[ωB97M-V//r2SCAN+rVV10] ZrO2(-111) (monoclinic, fluorinated surface, 18.0 F/nm²), reaction Zr* + 4 F* + HNMe2(g) → Zr vacancy + ZrF3(NMe2)(g) + HF(g) at a top Zr atom (originally bonded to 6 F; already out on the surface, 6.4 Å from its lattice site), 1.33 nm² supercell with the surface rebuilt (remark: r2SCAN+rVV10 missed its lab check on which materials etch; the surface has many rebuilt forms, and lower ones may exist; the surface is metastable, as it has a lower form): ΔE_overall per atom removed = 3.68 eV
[rev-vdW-DF2//r2SCAN+rVV10] five-coordinate site of α-AlF3(01-12), reaction Al* + 3 F* + Htfac(g) → Al vacancy + AlF2(tfac)(g) + HF(g) (tfac = trifluoroacetylacetonate) at a top Al atom (originally bonded to 5 F), 1.92 nm^2 surface supercell (remark: r2SCAN+rVV10 missed its lab check on which materials etch): ΔE_overall per atom removed = 3.87 eV
[ωB97M-V//r2SCAN+rVV10] periodic bulk crystal of LaCl3 (P63/m), etch reaction LaCl3(s) + 2 H2(g) → LaH2Cl(g) + 2 HCl(g) (remark: only r2SCAN+rVV10 has a lab check's verdict): ΔE_overall per atom removed = 8.59 eV
[r2SCAN+rVV10] NiF2(110) slab, reaction Ni* + 2 F* + 2 Ga(NMe2)3(g) → Ni vacancy + Ni(NMe2)2(g) + 2 GaF(NMe2)2(g) at a top Ni atom (originally bonded to 5 F), 1.20 nm^2 surface supercell (remark: this method missed its lab check on which materials etch; its electronic state is in doubt): ΔE_overall per atom removed = 4.73 eV
[r2SCAN+rVV10] MgF2(110) slab, reaction Mg* + 2 F* + NMe3(g) → Mg vacancy + MgF2(NMe3)(g) at a top Mg atom (originally bonded to 5 F), 1.58 nm^2 surface supercell (remark: not checked against measurements): ΔE_overall per atom removed = 4.83 eV
[ωB97M-V//r2SCAN+rVV10] periodic bulk crystal of CrF3 (R-3c), etch reaction CrF3(s) + 3 Hacac(g) → Cr(acac)3(g) + 3 HF(g) (remark: only r2SCAN+rVV10 has a lab check's verdict): ΔE_overall per atom removed = 1.21 eV
[r2SCAN+rVV10] YF3(010) with one added YF3 unit, reaction Y* + 3 F* + 3 SiCl4(g) → YCl3(g) + 3 SiFCl3(g) at the added Y atom (originally bonded to 6 F), 1.66 nm² cell (remark: this method missed its lab check on which materials etch): ΔE_overall per atom removed = 1.98 eV
[rev-vdW-DF2//r2SCAN+rVV10] periodic bulk crystal of CuCl2 (C2/m), etch reaction CuCl2(s) + CNCH3(g) → CuCl2(CNCH3)(g) (remark: only r2SCAN+rVV10 has a lab check's verdict): ΔE_overall per atom removed = 0.35 eV
[ωB97M-V//r2SCAN+rVV10] periodic bulk crystal of CuCl (F-43m), etch reaction CuCl(s) + HCOOH(g) → Cu(HCOO)(g) + HCl(g) (remark: only r2SCAN+rVV10 has a lab check's verdict): ΔE_overall per atom removed = 3.00 eV
[HSE06-D3(BJ)//r2SCAN+rVV10] five-coordinate site of ScF3(100), reaction Sc* + 3 F* + 3 CF3COOH(g) → Sc vacancy + Sc(CF3COO)3(g) + 3 HF(g) at a top Sc atom (originally bonded to 5 F), 1.62 nm^2 surface supercell (remark: r2SCAN+rVV10 missed its lab check on which materials etch; includes a rearrangement of the surface; the vacancy's form may be peculiar to r2SCAN+rVV10): ΔE_overall per atom removed = 5.45 eV
[HSE06-D3(BJ)//r2SCAN+rVV10] amorphous HfOF2, reaction Hf* + 4 F* + 3 C2H6(g) → Hf vacancy + HfF(C2H5)3(g) + 3 HF(g) at a top Hf atom (originally bonded to 6 F), 1.39 nm² cell (remark: r2SCAN+rVV10 missed its lab check on which materials etch; one site of one small amorphous model): ΔE_overall per atom removed = 9.68 eV
[rev-vdW-DF2//r2SCAN+rVV10] bulk ZnCl2 (Pna21), etch reaction ZnCl2(s) + 2 pyridine(g) → ZnCl2(py)2(g) (py = pyridine) (remark: only r2SCAN+rVV10 has a lab check's verdict): ΔE_overall per atom removed = -0.59 eV
[r2SCAN+rVV10] BaF2(111) slab, reaction Ba* + 2 F* + Ga(NMe2)3(g) → Ba vacancy + BaF(NMe2)(g) + GaF(NMe2)2(g) at a top Ba atom (originally bonded to 7 F), 1.48 nm^2 surface supercell (remark: this method missed its lab check on which materials etch): ΔE_overall per atom removed = 6.95 eV
[RPBE//r2SCAN+rVV10] Y2O3(111) (bixbyite, Ia-3, fluorinated surface, 3.1 F/nm²), reaction Y* + 3 F* + 3 Si(CH3)3(OCH3)(g) → Y vacancy + Y(OCH3)3(g) + 3 SiF(CH3)3(g) at a top Y atom (originally bonded to 3 O and 3 F), 1.94 nm^2 surface supercell (remark: r2SCAN+rVV10 missed its lab check on which materials etch): ΔE_overall per atom removed = 6.11 eV
[ωB97M-V//r2SCAN+rVV10] SnF4(001) slab, reaction Sn* + 4 F* + HBr(g) → Sn vacancy + SnF3Br(g) + HF(g) at a top Sn atom (originally bonded to 6 F), 1.65 nm^2 surface supercell (remark: r2SCAN+rVV10 missed its lab check on which materials etch): ΔE_overall per atom removed = 3.66 eV
[rev-vdW-DF2//r2SCAN+rVV10] periodic bulk crystal of CuBr (F-43m), etch reaction CuBr(s) + TMEDA(g) → CuBr(TMEDA)(g) (TMEDA = tetramethylethylenediamine) (remark: only r2SCAN+rVV10 has a lab check's verdict): ΔE_overall per atom removed = 0.15 eV
[ωB97M-V//r2SCAN+rVV10] CaF2(111) slab, reaction Ca* + 2 F* + 2 CH3OH(g) → Ca vacancy + Ca(OCH3)2(g) + 2 HF(g) at a top Ca atom (originally bonded to 7 F), 1.52 nm^2 surface supercell (remark: r2SCAN+rVV10 missed its lab check on which materials etch): ΔE_overall per atom removed = 7.97 eV
[ωB97M-V//r2SCAN+rVV10] periodic bulk crystal of GaF3 (R-3c), etch reaction GaF3(s) + 2 THF(g) → GaF3(THF)2(g) (remark: only r2SCAN+rVV10 has a lab check's verdict): ΔE_overall per atom removed = 0.46 eV
[rev-vdW-DF2//r2SCAN+rVV10] InF3(01-12) slab, reaction In* + 3 F* + 2 CF3COOH(g) → In vacancy + InF(CF3COO)2(g) + 2 HF(g) at a top In atom (originally bonded to 6 F), 1.17 nm^2 surface supercell (remark: r2SCAN+rVV10 missed its lab check on which materials etch): ΔE_overall per atom removed = 3.47 eV
[HSE06-D3(BJ)//r2SCAN+rVV10] ZnF2(110) slab, reaction Zn* + 2 F* + CF3COOH(g) → Zn vacancy + ZnF(CF3COO)(g) + HF(g) at a top Zn atom (originally bonded to 5 F), 1.65 nm^2 surface supercell (remark: r2SCAN+rVV10 missed its lab check on which materials etch): ΔE_overall per atom removed = 3.45 eV
[r2SCAN+rVV10] fluorinated anatase TiO2(101) with an F coverage of 10.3 nm⁻², reaction Ti* + 4 F* + 2 H2(g) → Ti vacancy + TiH2F2(g) + 2 HF(g) at a top Ti atom (originally bonded to 4 O and 2 F), 1.16 nm^2 surface supercell (remark: this method missed its lab check on which materials etch): ΔE_overall per atom removed = 7.94 eV
[r2SCAN+rVV10] β-PbF2(111), reaction Pb* + 2 F* + 2 Ga(NMe2)3(g) → Pb vacancy + Pb(NMe2)2(g) + 2 GaF(NMe2)2(g) at a top Pb atom (originally bonded to 7 F), 1.35 nm² cell (remark: this method missed its lab check on which materials etch; may include a rearrangement of the surface; the vacancy's form may be peculiar to r2SCAN+rVV10): ΔE_overall per atom removed = 3.11 eV
[HSE06-D3(BJ)//r2SCAN+rVV10] HfF4(-111), reaction Hf* + 4 F* + H2(g) → Hf vacancy + HfHF3(g) + HF(g) at a top Hf atom (originally bonded to 6 F), 1.78 nm² cell (remark: r2SCAN+rVV10 missed its lab check on which materials etch): ΔE_overall per atom removed = 4.75 eV
[ωB97M-V//r2SCAN+rVV10] a-SiO2 with 1.4 free OH/nm², reaction Si* + 4 Hacac(g) → Si vacancy holding 4 H + Si(acac)4(g) at a top Si atom (originally bonded to 4 O), 1.45 nm^2 surface supercell (remark: r2SCAN+rVV10 missed its lab check on which materials etch; a state may be metastable; another Si also takes a fifth neighbour, which the equation doesn't show; one patch of a glass that a learned potential made; the site is in a strained three-membered ring; the surface is metastable, as it has a lower form): ΔE_overall per atom removed = -1.64 eV